Ge4SiC5 (space group R3m) (at 4 GPa) was studied in r2SCAN+rVV10, where its volume change equals -3.438 %.